Calculated properties

## tetragonal Ni-Rh-Sn compound NiRhSn4 (I422, #97)
r²SCAN results
magnetization M: 0.00 Bohr magnetons per atom

## trigonal Pd-In compound Pd2In3 (P-3m1, #164)
r²SCAN results
magnetization M: 0.00 Bohr magnetons per atom